Calculated properties

crystal; space group; case; functional; remark; result; expt.
CaZn2O3; P63mc; -; r2SCAN; without LO-TO splitting; highest-frequency Γ mode without LO–TO splitting 619 cm^-1; -
Y2RuNiZn; Imm2; -; HSE06; -; theoretical electronic band gap 0.00 eV; -
zinc-blende aluminum phosphide; F-43m; biaxially strained by +1.5% in the (111) plane; r2SCAN0; -; theoretical electronic band gap 3.06 eV; unstrained AlP (zincblende, F-43m): band gap = 2.45 eV (298 K, indirect)
MgCa2F6; P-31m; under uniaxial strain of +3% in the [0001] direction, other dimensions fixed; PBEsol; -; "lowest ω_opt(Γ) (< 0 if imaginary) -39.23 cm^-1; ε_∞ (isotropic average) 2.165; long-wavelength refractive index n_∞ averaged over polarisation directions 1.471; refractive index difference n_e − n_o -0.042"; -
HfCuSi2; P4/nmm; biaxially strained by -1.2% in the (001) plane; optB88-vdW; -; N(E) within ~0.2 eV of E_F 0.375 states/eV per atom; -
W3Ta; R-3m; -; PBEsol; -; "N(E) within ~0.4 eV of E_F 0.396 states/eV per atom; highest Γ-point phonon frequency of the simulation cell 205.6 cm^-1"; -
α-oxygen; -; under 4.5 GPa pressure; rev-vdW-DF2; -; lowest ω_opt(Γ) (< 0 if imaginary) 49.11 cm^-1; -
silver(II) hexafluoroantimonate; P-1; -; HSE06+D3(BJ); -; N(E) within ~0.4 eV of E_F 0.163 states/eV per atom; -
copper aluminum diselenide; P63/mmc; -; PBEsol; -; theoretical minimum direct band gap 1.120 eV; CuAlSe2 (chalcopyrite, I-42d): band gap = 2.67 eV
NbSnS2Se2; P-3m1; biaxially strained by +1.2% in the (0001) plane; r2SCAN+D3(BJ); -; "a 3.626 Å; lattice parameter c 12.00 Å; ρ_calc 5.270 g/cm3; ⟨d_NN⟩ 2.593 Å; shortest Nb–neighbor distance in the first coordination shell 2.624 Å; first-shell Nb bond distance (max.) 2.624 Å"; -
Ni3AuSn2; P-3m1; -; r2SCAN; -; volume 14.8 Å^3/atom; -
Fr2CuAgO4; Amm2; -; M06-SX; doubtful: it includes the strain energy of another functional's geometry; excess enthalpy over a mechanical mixture of Cmcm FrCuO2 and Cmcm FrAgO2 9.810 meV/atom; -